We ran HSE06 on cubic MoMnSb [F-43m] and found that its calculated band-gap energy is 0.0 eV.
We ran r²SCAN on tetragonal lanthanum aluminum oxide (LaAlO3) [I4/mcm] and found that its ab-plane hole mass is 1.6 m0 and its hole mass parallel to the c-axis is 2.1 m0.